{"compound": "wurtzite aluminum nitride", "system": "cobalt replacing aluminum (Co_Al)", "method": "DFT (r2SCAN)", "remark": "this charge state isn't settled", "QTAIM charge of the Co atom with the defect in the +1 charge state [e]": 1.48}
{"compound": "F/NiSi2(111) (fluorite, Si-terminated, 8.0 F atoms/nm², random deposition + anneal)", "system": "2-sample average, termination cut with the top plane 0.78 Å above the next (Ni) plane, 151 Å² surface supercell", "method": "PBEsol + Boltzmann transport", "remark": "the same calculation in r2SCAN missed its lab check on pure metals", "diffuse scattering fraction 1 - p (0 for specular scattering)": 0.679, "dρ/d(1/t) per surface in the thick-film limit [μΩ cm nm]": 19.22}
{"compound": "8-formula-unit BaTiO3 perovskite supercell with 3 Zr substituted for Ti", "system": "one special quasirandom structure, stress-free", "method": "DFT (PBEsol)", "remark": "not checked against measurements", "energy measured from the phase-separated perovskites 0.625 BaTiO3 + 0.375 BaZrO3 [meV per formula unit]": 33.1}
{"compound": "amorphous Al2O3 with a surface fluorine density of 7.2 nm⁻²", "system": "surface Al atom (bonded to 2 O and F, and to Cl of the adsorbate; 1.6 Å below the adsorbate-free surface's top heavy atom) beside reacted BCl3 (split into BCl2 (on O) and Cl (on Al)), surface concentration Γ = 0.90 nm⁻²", "method": "r2SCAN ΔSCF on r2SCAN+rVV10 geometries", "remark": "its lab check passed, but had no case like this; one small patch, and a learned potential made the glass; the surface is metastable, as it has a lower form; its calibration, in a metal, may not carry over; other products may be lower", "Al 2p3/2 XPS binding energy referred to the vacuum level of the surface before adsorption and calibrated to a single measured peak [eV]": 81.38}